First-principles data

According to HSE, Y2HgO4 (P-3m1) has a calculated band gap E_g of 3.63 eV. At the HSE level, Hg3TeS2 (Cc) (remark: without spin-orbit coupling) shows a calculated band gap E_g of 0.12 eV.